Computed values

formula & space group & method & result \\
\hline
RbLiLa2O4 & Cmcm, orthorhombic & HSE06 & theoretical bandgap energy 4.67 eV \\
La2PdZn3 & Pmm2, orthorhombic & r2SCAN & absorptive part of the interband relative permittivity at 3 eV 7.2; absorptive part of the interband relative permittivity at 5 eV 6.2 \\
ZrMnNiAl5 & I4mm, tetragonal & r2SCAN & partial DOS of Zr 4d states at EF per eV and Zr atom 0.68; partial DOS of Mn 3d states at EF per eV and Mn atom 1.66; partial DOS of Ni 3d states at EF per eV and Ni atom 0.75; partial DOS of Al 3p states at EF per eV and Al atom 0.20 \\
SrFeAl11 & C2/m, monoclinic & r2SCAN & second-order elastic constant C46 -5.2 GPa \\
Co3GaGe2 & P6/mmm, hexagonal & r2SCAN & average volume per atom 13.7 Å³ per atom \\
Ta2Ir2In & P4/mbm & r2SCAN & ΔHf -0.49 eV atom⁻¹ \\
Ba3ZnP3 & Cmce, orthorhombic & HSE06 & theoretical bandgap energy 0.00 eV \\
MgTi4Se8 & R-3m, rhombohedral & HSE06 & maximum absolute site-projected moment within Ti spheres 0.81 μB \\